PET-OMAD-S (machine-learned potential) gives YPtAg2 in I4/mmm a modulus of rigidity (Hill average) of 40.40 GPa, an isotropic Young's modulus in the Voigt–Reuss–Hill (VRH) scheme of 108.3 GPa, an elastic constant C11 of 155.7 GPa, an elastic constant C12 of 113.4 GPa, an elastic constant C13 of 81.23 GPa and an elastic constant C33 of 157.5 GPa. EAM (force field) predicts that Fe2PtCo5Ni in Cm has a modulus of rigidity (Hill average) of 46.61 GPa, an isotropic Young's modulus in the Voigt–Reuss–Hill (VRH) scheme of 128.4 GPa, a maximum zone-centre phonon frequency ω_max of the modelled cell of 298.7 cm^-1, an alloy formation enthalpy from the C2/m parent compounds Fe2PtNi6 and Fe2PtCo6 of -0.038 meV per atom, a ν (Hill average) of 0.377 and a polycrystalline longitudinal sound velocity of 4.705 km s⁻¹. SevenNet-l3i5 (machine-learned potential) predicts that Cs2AgRhF6 in Fm-3m has a modulus of rigidity (Hill average) of 7.54 GPa, an isotropic Young's modulus in the Voigt–Reuss–Hill (VRH) scheme of 21.25 GPa, an elastic constant C11 of 42.41 GPa, an elastic constant C12 of 37.03 GPa, an elastic constant C44 of 14.58 GPa and a ν (Hill average) of 0.409. PET-OMat-S (machine-learned potential) predicts that CoTi2Si2 in P4/mbm has a modulus of rigidity (Hill average) of 103.4 GPa, an isotropic Young's modulus in the Voigt–Reuss–Hill (VRH) scheme of 256.1 GPa, an elastic constant C11 of 275.4 GPa, an elastic constant C12 of 123.3 GPa, an elastic constant C13 of 108.3 GPa and an elastic constant C33 of 243.6 GPa. PET-OMat-S (machine-learned potential) gives PtPd2Ag6 in C2/m a modulus of rigidity (Hill average) of 36.41 GPa, an isotropic Young's modulus in the Voigt–Reuss–Hill (VRH) scheme of 98.99 GPa, a ν (Hill average) of 0.359, a polycrystalline longitudinal sound velocity of 3.789 km s⁻¹, a transverse acoustic velocity v_T in polycrystalline form of 1.776 km s⁻¹ and a Debye temperature Θ_D from the average sound velocity of 232.1 K. rVV10 gives ZrIBr in Cm a modulus of rigidity (Hill average) of 15.54 GPa, an isotropic Young's modulus in the Voigt–Reuss–Hill (VRH) scheme of 39.15 GPa and a ν (Hill average) of 0.259. EAM (force field) predicts that Pd2Pt8Ag in C2/m has a modulus of rigidity (Hill average) of 64.77 GPa, an isotropic Young's modulus in the Voigt–Reuss–Hill (VRH) scheme of 180.1 GPa, a maximum zone-centre phonon frequency ω_max of the modelled cell of 184.7 cm^-1, a ν (Hill average) of 0.390, a polycrystalline longitudinal sound velocity of 4.352 km s⁻¹ and a transverse acoustic velocity v_T in polycrystalline form of 1.846 km s⁻¹. PBEsol gives SnGe2Se2Te in P3m1 a modulus of rigidity (Hill average) of 28.61 GPa, an isotropic Young's modulus in the Voigt–Reuss–Hill (VRH) scheme of 71.09 GPa, an elastic constant C11 of 102.6 GPa and an elastic constant C12 of 22.99 GPa. SevenNet-l3i5+D3(BJ) (machine-learned potential) predicts that AgNCO in P21/m has a modulus of rigidity (Hill average) of 8.69 GPa, an isotropic Young's modulus in the Voigt–Reuss–Hill (VRH) scheme of 22.59 GPa and a ν (Hill average) of 0.300. PET-OMAD-S (machine-learned potential) predicts that BeCdSn4Zn2Te8 in P-1 has a modulus of rigidity (Hill average) of 19.48 GPa, an isotropic Young's modulus in the Voigt–Reuss–Hill (VRH) scheme of 51.79 GPa, a maximum zone-centre phonon frequency ω_max of the modelled cell of 175.8 cm^-1, a ν (Hill average) of 0.329, a polycrystalline longitudinal sound velocity of 3.341 km s⁻¹ and a transverse acoustic velocity v_T in polycrystalline form of 1.686 km s⁻¹. PBEsol predicts that cubic CaGeO3 perovskite in Pm-3m has a modulus of rigidity (Hill average) of 126.3 GPa, an isotropic Young's modulus in the Voigt–Reuss–Hill (VRH) scheme of 310.6 GPa, an elastic constant C11 of 342.4 GPa, an elastic constant C12 of 115.8 GPa, an elastic constant C44 of 135.8 GPa and a ν (Hill average) of 0.230. When CaGeO3 (perovskite, Pnma) is measured, the shear modulus is 109 GPa (isotropic aggregate value). PET-OMAD-S (machine-learned potential) gives Hg2Mg3ZnSSe5 in Cm a modulus of rigidity (Hill average) of 14.59 GPa, an isotropic Young's modulus in the Voigt–Reuss–Hill (VRH) scheme of 39.90 GPa, a maximum zone-centre phonon frequency ω_max of the modelled cell of 340.7 cm^-1, an alloy formation enthalpy from the Cm parent compounds Hg2Zn4SSe5 and Hg2Mg4SSe5 of 3.789 meV per atom, a ν (Hill average) of 0.368 and a polycrystalline longitudinal sound velocity of 3.662 km s⁻¹.